First-principles data

Crystal, Case, Theory, Remark, Result
interstitial H near the a-HfO2/a-In2O3 interface, "z = 6.8 Å into a-In2O3 (z = 0 at interface 2), nearest bonded atoms 1 O at q = +1 and 2 In at q = -1, εF = ε_VBM of a-In2O3, μ set by molecular H2", DFT (r2SCAN), one site in one model; its depth differs with its charge; not checked against measurements, E^f (q = -1) 3.47 eV
N(CH3)2* on Al/Sc-terminated Al3Sc(111), in-plane cell area 1.16 nm², rev-vdW-DF2, -, Φ(θ = 0.9 nm⁻²) 4.00 eV; average Bader charge per adsorbate at a coverage of 0.9 nm⁻² -0.85 e; Φ(θ = 1.7 nm⁻²) 3.70 eV; average Bader charge per adsorbate at a coverage of 1.7 nm⁻² -0.87 e; Φ(θ = 2.6 nm⁻²) 3.44 eV; average Bader charge per adsorbate at a coverage of 2.6 nm⁻² -0.88 e
reaction Al(iPr-amd)* → Al* + iPr-amd* on Cu(111), "iPr-amd: N,N'-diisopropylacetamidinate", rev-vdW-DF2, this method puts whole depositions too far uphill, "reaction energy E_rxn, non-interacting separate adsorbates 1.78 eV"
clean Si(001)-(2×1) surface, "reaction SiH2Cl2(g) → SiHCl2* + H* (dissociative adsorption) at the two atoms of one dimer (bare Ge and bare Ge), A = 2.36 nm² per surface cell", transition-state theory on rev-vdW-DF2//r2SCAN+rVV10, r2SCAN+rVV10 missed its lab check on barriers, "log10 k (s⁻¹) for barrier crossing from the adsorbed state, 800 °C 9.1; log10 k (s⁻¹) for barrier crossing from the adsorbed state, 1000 °C 9.5"
elementary step *AlH(N(CH3)3) → *AlH + *N(CH3)3 on the Al termination of Al3Ti(110), -, optB88-vdW//rev-vdW-DF2, the same calculation in rev-vdW-DF2 missed its lab check, activation energy from the adsorbed reactant 0.49 eV
isolated Cu adatom on Ta(110) whose top layer contains Pd at a fraction of 1/4, -, DFT-PBEsol, not checked against measurements; the added element's arrangement is assumed, Ea for hopping along the fast-diffusion direction 0.425 eV
AlN, "nitrogen–aluminum divacancy, charge +3, spin 3/2, about Cs symmetry, nucleus: Al with 4 N at 1.89 to 1.90 Å, 2.84 Å from the atom with the most spin", hybrid DFT (HSE06), a state with opposed spins is lower; the ground state is unsure, ²⁷Al nuclear quadrupole coupling constant (NQCC) 1.00 MHz; quadrupolar asymmetry parameter ηQ 0.78; N↑ − N↓ in the atom's Voronoi cell -0.003 electrons; PAW-sphere s spin population of the atom 0.001 electrons; local p-channel spin population (PAW-sphere projection) -0.002 electrons; atomic d spin population ρd (PAW sphere) -0.001 electrons
the gas-phase dissociative ionization e⁻ + IrFCl3 → IrFCl2⁺ + Cl + 2 e⁻, -, CCSD(T)//ωB97X-D3(BJ), not checked against measurements; a ground state's spin is unsure, reaction threshold energy from thermochemistry at 0 K 12.15 eV
bare C54-phase TiSi2(001), "surface Ti atom (bonded to 6 Si, and to O and C of the adsorbate; level with the adsorbate-free surface's top heavy atom) beside reacted CoCp(CO)2 (split into C5H5Co (on Si and Ti), CO (on Ti) and CO (on Si and Ti)), at a coverage of 0.64/nm²", r2SCAN+rVV10, "the thin slab distorts; the surface is metastable, as it has a lower form; other products may be lower", length of the shortest titanium–silicon bond 2.60 Å; d_max(Ti–Si) 2.99 Å; Ti(surface)-O(adsorbate) bond distance 2.01 Å; Ti(surface)-C(adsorbate) bond distance 2.12 Å
Si dangling bond (backed by two Ge and one Si) with Al in place of the Si near the interface of HfO2/SiO2 on Si0.75Ge0.25(001) strained to Si, "0.6 Å deep in Si0.75Ge0.25 from interface 4, the bottom (001) face of Si0.75Ge0.25 in contact with SiO2", DFT (r2SCAN), one site in one model; one charge is only metastable; the same calculation in HSE06 missed its lab check, (0/-1) charge transition level above the VBM of Si0.75Ge0.25 0.75 eV
scandium substituting for aluminum at the 180-degree domain wall on (21-30) in wurtzite AlN, "IDB* with kinks 2.5 u.c. apart, migration step = shift of the existing kinks, q = 0, A_wall = 123 Å² per defect", PBEsol on r2SCAN+rVV10 geometries, not checked against measurements, "energy barrier for the domain wall to step through the defect in the easier direction 1.187 eV; harder-direction activation barrier for a domain-wall step across the defect 1.195 eV; overall energy barrier for the domain wall to pass the defect, easier direction 1.487 eV; overall energy barrier for the domain wall to pass the defect, harder direction 1.555 eV; domain-wall propagation barrier in the absence of the defect, at equal wall area 1.397 eV"
gas-phase reaction Ba(NEtMe)2 → Ba(NEtMe) + NEtMe, -, r2SCAN-D4//PBE0-D3(BJ), not checked against measurements, bond dissociation enthalpy at 298 K 245.5 kJ mol⁻¹
aqueous complex formation ([Ru(H2O)6]^2+ + C3H3N2^- = [Ru(C3H4N2)(OH)(H2O)4]^+ + H2O), "ligand, in any protonation state: imidazole", ωB97M-V/SMD//B3LYP-D4 with 12 explicit outer waters, this method missed its lab check; the method's mean absolute error on like measurements is 1.8 log units; a structure keeps a stray imaginary mode, log10 of the complex formation constant at 25 °C 17.0; standard Gibbs free energy of reaction at 25 °C -97.2 kJ mol⁻¹
Σ13 (510)[001] symmetric tilt grain boundary in C11b MoSi2, -, DFT (r2SCAN), -, "radius of the largest interstitial hole, to the nearest nucleus 1.98 Å"
low-density a-InGaZnO4 (ρ = 4.75 g/cm³), "O atom (bonded to 1 In, 1 Ga and 1 Zn; 2.19 Å from the defect) at an O vacancy holding one H (charge -1; as H on metal; the missing O was bonded to 1 Ga and 3 Zn; nearest metals Ga at 1.7 Å, Zn at 1.8 Å, Zn at 2.1 Å, Ga at 3.7 Å and In at 3.7 Å)", DFT (r2SCAN), "such values missed their lab check; a learned potential made the glass; it may ionize in a larger cell; metals trap two of the electrons, and in HSE06 such forms are almost never as stable as charge +1", C_Q (e²qQ/h) of ¹⁷O 4.87 MHz; ηQ 0.73
the aqueous cleavage of the Si-H bond of SiH3-H by HF2⁻, "3 further explicit waters, etchant at 1 mol/L, associative path", ωB97M-V/C-PCM//B3LYP-D4, this method missed its lab check, "free energy of the pre-reaction complex with respect to the isolated reactants at 25 °C 27.8 kJ mol⁻¹; ΔG‡(TS1) relative to separated reactants (Si–F formation + 2 H transfers, 25 °C) 70.1 kJ mol⁻¹; Gibbs energy of the addition intermediate at 25 °C measured from the isolated reactants 59.6 kJ mol⁻¹; free energy of the second transition state (Si–H bond breaking and hydrogen transfer) with respect to the isolated reactants at 25 °C 71.1 kJ mol⁻¹; Gibbs free energy of the product complex relative to the separated reactants at 25 °C -66.1 kJ mol⁻¹"